Simulation summary

formula	system	theory	remark	quadrupole coupling C_Q of ¹⁷O [MHz]
amorphous form of InGaZnO4	O atom (bonded to 2 In and 2 Ga; 3.43 Å from the defect) at interstitial H (charge -1; as a hydroxyl; nearest metals Ga at 2.2 Å, Zn at 2.3 Å, Ga at 2.7 Å, Ga at 2.7 Å and In at 3.0 Å)	HSE06 on r2SCAN geometries	such values missed their lab check; a learned potential made the glass; metals trap two of the electrons, and in HSE06 such forms are almost never as stable as charge +1; the sign means little, as η is near 1	-2.87